DFT results

Formula  Symmetry  Case  Theory  Remark  Result
lithium hafnium molybdenum oxide Li₂HfMoO₆  R3  -  AM05  doubtful  effective mass of electrons 2.70 m_e
sodium zinc oxide Na₂ZnO₂  P2₁/c  -  DFT-PBE  -  density 3.491 g cm⁻³; nearest-neighbor distance averaged over all atoms 2.110 Å; lattice parameter along the a axis 7.827 Å; b lattice parameter 6.042 Å; cell length c 5.788 Å; cell angle beta (conventional cell) 94.89 degrees
Pt3PdSi4  Pm  +1% uniaxial strain along [100]  DFT-PBE  -  longest center-to-vertex distance in the Si coordination polyhedron 2.892 Å; mean strain normal to the load axis -0.304 %
La2Au4AgSn  R-3m  -  MACE-MPA-0 (machine-learned potential)  without LO-TO splitting  highest optical phonon frequency at Γ 108 1/cm